DFT results

When Zn2SeTe (P-4m2) is calculated with PET-OMat-S (machine-learned potential), the cell volume per atom is 27 Å^3/atom. We ran GGA-PBEsol on La2MoN2O2 (P-6m2) (under 3 GPa pressure) and found that its cell volume per atom is 15 Å^3/atom. When CdAl2Te4 (Fd-3m) is calculated with GGA-PBE, the lowest Γ-point phonon frequency excluding acoustic modes (imaginary reported as negative) is 55.57 cm⁻¹ and the Δn (ne − no) is 0.000. We ran HSE06@PBE on InY3Al2N6 (P3m1) and found that its computed VBM–CBM gap is 2.4 eV. When Ga3SbN4 (P-43m) is calculated with LDA, the density of states within about 0.2 eV of the Fermi energy is 0.258 states/eV per atom. When a two-dimensional crystal of ZrPtS3Se is calculated with GGA-PBE, the computed lowest direct band-gap energy E_dir is 1.258 eV. We ran r²SCAN on W2TaSi3 (Cm) and found that its theoretical density is 11.80 g/cm^3, its mean nearest-neighbour distance is 2.539 Å, its unit-cell parameter a is 9.028 Å, its length of lattice vector b is 3.311 Å, its lattice constant c is 6.138 Å and its conventional-cell β is 104.0 deg. We ran r2SCAN+D3(BJ) on Zn3P2 (P-3m1) and found that its density of states within about 0.2 eV of the Fermi energy is 0.148 states/eV per atom.